At the r2SCAN level, Al-doped 3C-SiC (F-43m, 7.6×10²⁰ cm⁻³, 1.56% of C sites substituted) (neutral dopants in a periodic supercell, undoped r2SCAN lattice parameters, without SOC) (remark: not checked against measurements; one dopant per cell can't show mixed charge states) shows a host-band free-carrier density normalised to the dopant density of 0.00.
According to PBE0-D3(BJ)/SMD//B3LYP-D4, the aqueous cleavage of the Si-O bond of Si(CH3)-O at a corner of the cage Si4O6, whose other corners bear H (a cluster model of a low-k organosilicate) by acid hydrolysis with H3O⁺ (with 3 extra water molecules treated explicitly, 1 mol L⁻¹ etchant, direct pathway involving no adduct) (remark: this method missed its lab check; probably too high, as the hydronium must stay beside the bond) has a Δ‡G at 25 °C (greatest increase from the reactants or any preceding local minimum) of 77.0 kJ mol⁻¹ and a log10 of the per-bond transition state theory rate in s⁻¹ at 25 °C in 1 M etchant of -0.7.
At the DD-RSH-CAM level, a Sn_In center in wurtzite InN (remark: a further charge may be stable; this method missed its lab check) shows a highest stable charge q of 1 e and a lower limit of the stable charge states of 0.00 e.
According to harmonic transition-state theory on optB88-vdW//rev-vdW-DF2, the reaction CHOH* → CH* + OH* on Ni/Si-terminated NiSi(111) (remark: the same calculation in rev-vdW-DF2 missed its lab check on barriers) has a log10 of the forward rate constant in s⁻¹ at 200 °C of 12.8, a log10 of the forward rate constant in s⁻¹ at 300 °C of 12.9, a log10 of the forward rate constant in s⁻¹ at 400 °C of 12.9 and a base-10 logarithm of the per-site reverse rate constant in s⁻¹ at 300 °C and unit coverages of -3.5.
At the r2SCAN on r2SCAN+rVV10 geometries level, the reaction Hf-N + H2O → Hf-OH + H-N of one molecule with one Hf-N bond in Hf2Si2O5N2 glass (via the lowest-energy TS located among the bonds studied) (remark: barely checked against measurements; a learned potential made the glass; probably about 0.2 eV too low, to judge by coupled cluster on molecules; the search is unsure in glasses with a metal; the attacked bond doesn't fully break; includes the molecule's move from another atom, where it may react more easily) shows a barrier to reaction from the molecule's energetically most favourable state beside the bond of 0.15 eV.
At the ωB97M-V without VV10//ωB97X-D3(BJ) level, gaseous Mo(O)H (name: hydridooxomolybdenum) shows a dipole moment of 2.56 D.
According to a collision-limit estimate on CCSD(T)//PBE0-D3(BJ), the gas-phase reaction Nb(O)H3 → Nb(O)H2 + H (remark: not checked against measurements) has a log10 of an upper bound on the high-pressure rate constant in s⁻¹ at 200 °C of -15.0, a log10 of an upper bound on the high-pressure rate constant in s⁻¹ at 300 °C of -9.4 and a log10 of an upper bound on the high-pressure rate constant in s⁻¹ at 400 °C of -5.4.
At the PBE0-D3(BJ)//ωB97X-D3(BJ) level, e + HONO → OH + NO+ + 2e (dissociative ionization, gas phase) (parent molecule: nitrous acid) shows a thermodynamic energy threshold E_thr at 0 K of 11.66 eV.
According to HISS, a V_Si center in beta-Si3N4 (μ_tot(q = -1) = 1 μB, μ_tot(q = -2) = 0 μB) has a ΔQ (-1/-2) of 1.42 amu^½ Å and a maximum atomic displacement between charge states -1 and -2 of 0.23 Å.
At the scalar-relativistic LDA level, an isolated pair of neutral S and Ga atoms (lowest electronic state found, spin-unrestricted) (remark: unlike r2SCAN's) shows a N↑ − N↓ at 0.35 Å separation of 1.
According to ωB97M(2)//PBE0-D3(BJ), the gas-phase reaction SbMe2(OEt) → SbMe2 + OEt (remark: not checked against measurements) has a DH_298 (bond dissociation enthalpy) of 298.1 kJ mol⁻¹.
According to ωB97M-V//r2SCAN+rVV10, the reaction Si-H* + Si2H6 → Si-SiH3* + SiH4 on hydrogen-terminated silicon (110) surface with one H atom on each topmost Si (slab cell with a surface area of 1.25 nm²) (remark: r2SCAN+rVV10 missed its lab check on barriers) has an ETS − EIS, with the adsorbed state as initial state (IS) of 2.69 eV and a ΔETS (vs. separated reactants) of 2.39 eV.
According to HSE06, N on O's site with added H near the interface of amorphous Al2O3 on bixbyite In2O3(001) (2.5 Å into the bixbyite In2O3 from interface 1) (remark: one site in one model; the passivant doesn't stay bonded at the defect; not checked against measurements) has an E_bind of H (isolated-atom reference, positive = stable against loss of the atom), same charge +3 with and without the atom of 2.94 eV, an E_bind of H (isolated-atom reference, positive = stable against loss of the atom), same charge +2 with and without the atom of 2.99 eV and a binding energy with respect to free atomic hydrogen (positive if bound) for EF at the valence band edge of bixbyite-type In2O3 of 4.28 eV.
At the transition-state theory on r2SCAN+rVV10 level, a Cu adatom on bare GaN(10-10) (remark: this method missed its lab check on barriers; a lower route may have been missed) shows a k_hop,2 per path, second-easiest direction (T = 25 °C) of 2.8e-09 s⁻¹, a k_hop,2 per path, second-easiest direction (T = 100 °C) of 6.4e-05 s⁻¹, a k_hop,2 per path, second-easiest direction (T = 250 °C) of 5.9 s⁻¹ and a k_hop,2 per path, second-easiest direction (T = 400 °C) of 3400 s⁻¹.
According to B3LYP-D4/C-PCM, the first transition state in the aqueous oxidation of the Si-H bond of Si(SiH3)(OH)2-H (a cluster model of silicon) by H2O2 (3 further explicit waters, etchant at 1 mol/L, multistep oxidation; at this point: Si-O forms and H transfer) has an interatomic distance r(Si-H) for the bond to the departing group of 1.522 Å, an abs(ν_imag) of 445 cm⁻¹, a r(Si–O, forming) of 1.994 Å and an angle θ between the incipient bond and the bond to the leaving group (LG) of 178 degrees.
At the r2SCAN + Landauer transport level, the Σ9 (114)[1-10] symmetric tilt grain boundary in bcc V (remark: this method missed its lab check; may be that of a magnetically ordered state, which other functionals don't give; may not be converged; its magnetic state is unsure) shows a RA product of 1.74 fΩ m² and a Landauer G/A of 0.3911 ×10¹⁵ S/m².
At the CCSD(T)//ωB97X-D3(BJ) level, the exchange reaction WCl6(g) + SiH2Cl2(g) → WHCl5(g) + SiHCl3(g) (remark: not checked against measurements) shows a 298 K reaction enthalpy of -15.5 kJ mol⁻¹.
At the CCSD(T)//PBE0-D3(BJ) level, the gas-phase reaction ZrMe(OMe)3 → Zr(OMe)3 + Me (remark: not checked against measurements) shows a DH_298 (bond dissociation enthalpy) of 296.0 kJ mol⁻¹.
According to r2SCAN ΔSCF on r2SCAN+rVV10 geometries, a C atom (in C4H11HfN2; bonded to 3 H and N; one of 3 alike) of the adsorbed product of the step O-Hf(NMe2)3* → O-Hf(NMe2)(NMeCH2)* + HNMe2 (earlier: Hf(NMe2)4 binds at O-H and loses NMe2 as HNMe2) on hydroxylated monoclinic HfO2(-111) surface (2.3 terminal OH/nm², 2.3 bridging OH/nm²) (coverage 0.76 × 10¹⁴ cm⁻²) (remark: its lab check passed, but had no case like this; the product may have lower forms) has a BE(C 1s) relative to E_vac of the surface prior to adsorption (single-line experimental calibration) of 290.56 eV.
At the transition-state theory on ωB97M-V//PBE0-D3(BJ) level, the gas-phase reaction AlH2(NHtBu) → AlH + tBuNH2 (remark: not checked against measurements) shows a log10 k∞ (s⁻¹) at 200 °C of -18.4, a log10 k∞ (s⁻¹) at 300 °C of -12.8 and a log10 k∞ (s⁻¹) at 400 °C of -8.9.
At the transition-state theory with Eckart tunneling on r2SCAN-D4//ωB97X-D3(BJ) level, the gas-phase reaction Si(CH3)3(OCH3) + cyclo[OSiH2OSiH2OSiH2OSiH2] → Si(CH3)3(OSiH2OSiH2OSiH2OSiH2OCH3) (second reactant: a molecular model of a siloxane ring of four Si; surface modeled: silica) (remark: not checked against measurements) shows a log10 of the bimolecular rate constant in cm³/(molecule·s) at 100 °C (high-pressure limit) of -32.4, a log10 of the bimolecular rate constant in cm³/(molecule·s) at 200 °C (high-pressure limit) of -29.2, a log10 of the bimolecular rate constant in cm³/(molecule·s) at 300 °C (high-pressure limit) of -27.1 and a log10 of the bimolecular rate constant in cm³/(molecule·s) at 400 °C (high-pressure limit) of -25.5.
According to HSE06 (partly with r2SCAN force constants) + T-matrix and Boltzmann transport, F on P's site in zinc-blende InP (space group F-43m) (charge +2, F relaxed off the site, no free-carrier scattering, 1e20 defects/cm³) (remark: the same calculation in r2SCAN missed its lab check on dopants that give free carriers; the defect's scattering is probably a little low; rough, as a distortion around the defect is nearly unstable) has an average phonon-defect scattering rate at 0.5 THz due to force-constant changes only of 0.45 ns⁻¹, an average phonon-defect scattering rate at 1 THz due to force-constant changes only of 23 ns⁻¹, an average phonon-defect scattering rate at 1.5 THz due to force-constant changes only of 98 ns⁻¹, an average phonon-defect scattering rate at 2 THz due to force-constant changes only of 65 ns⁻¹ and an average phonon-defect scattering rate at 3 THz due to force-constant changes only of 73 ns⁻¹.
According to r2SCAN, an ordered alloy with tin at a site fraction x = 1/2 on the germanium sublattice of Ge (space group Fd-3m, #227) (cell formula GeSn, SG F-43m, charge 0) has an average lattice constant a (per host unit cell) of 6.133 Å and a misfit volume per Sn solute atom with respect to the pure host of 11.8 Å3.
At the PW6B95-D3(BJ)//ωB97X-D3(BJ) level, the insertion reaction SiBr4 + SiCl2 → SiBr3SiBrCl2 in the gas phase shows a 298 K reaction enthalpy of -152.1 kJ mol⁻¹.